Simulation summary

anatase titanium dioxide, Y on the Ti site (Y$_{Ti}$), charge +1, spin 1, about D2d symmetry, nucleus: Ti with 6 O at 1.83 to 2.14 Å, 2.14 Å from the atom with the most spin, mean of 4 alike by r²SCAN on HSE06 geometries (remark: a lower, rearranged state exists) → ⁴⁷Ti quadrupolar coupling constant 28.1 MHz, ∫(ρ↑ − ρ↓) dV over the atom's Voronoi cell -0.021 electrons